First-principles data

* monoclinic InAl3N4 (#8), (11-1) slab: r2SCAN surface energy γ 1.95 J m⁻²
* orthorhombic La4Sn5Si2 (#25), (112) slab: r2SCAN surface energy γ 0.72 J m⁻²
* tetragonal Fe5CoGa2 (#115), (100) slab: r2SCAN surface energy γ 2.03 J m⁻²
* Pd6CuSn2 (P42/mnm), (001) surface: r2SCAN surface energy γ 1.39 J m⁻²
* tetragonal Sc4AgAlSi4 (#83), (201) slab: r2SCAN surface energy γ 1.36 J m⁻²
* gamma-indium(III) selenide (#169), (10-10) slab: r²SCAN+rVV10 surface energy γ 0.49 J m⁻²
* cubic Ag3Sn2Si3P6 (#217), (111) slab: r2SCAN (remark: may be polar) surface energy γ 0.96 J m⁻²
* rhombohedral SrGa2Sb2O7 (#155), (0001) slab: r²SCAN+rVV10 surface energy γ 0.89 J m⁻²
* monoclinic Ca7SnV8O16 (#5), (13-1) slab: r2SCAN (remark: may be polar) surface energy γ 0.97 J m⁻²
* As4S3 (R-3m), (11-23) surface: r²SCAN+rVV10 (remark: perhaps lowered by a distortion) surface energy γ 0.47 J m⁻²
* Pt3Be2 (P-3m1), (10-12) surface: r2SCAN surface energy γ 2.06 J m⁻²
* cubic LiMgPdGa (#216), (331) slab: r²SCAN+rVV10 surface energy γ 1.20 J m⁻²
* AlSiP3 (Pnma), (012) surface: r2SCAN (remark: may be polar) surface energy γ 0.88 J m⁻²
* orthorhombic tungsten digermanide (WGe2) (#62), (103) slab: r2SCAN surface energy γ 1.75 J m⁻²
* tetragonal Cr4Al (#87), (130) slab: r2SCAN surface energy γ 2.36 J m⁻²
* Zr2InC MAX phase, (0001) slab: r²SCAN+rVV10 surface energy γ 1.93 J m⁻²